Simulation summary

[revTPSS] Rb3Cr3Se2S4 (P1) (remark: doubtful: it includes the strain energy of another functional's geometry): mixing energy relative to RbCrSe₂ and RbCrS₂ in the R3m structure = 8.456 meV per atom